With hybrid DFT (HSE06), we obtain for Ga8O5(BO4)(BO3)3 in Cm a calculated least direct gap of 4.84 eV and a calculated band gap with spin-orbit coupling of 4.82 eV. When Ga8O5(BO4)(BO3)3 (C2/m) is measured, the band gap is 4.46 eV (powder, hydrothermal synthesis) and the band gap is 4.46 eV (powder, sol-gel synthesis).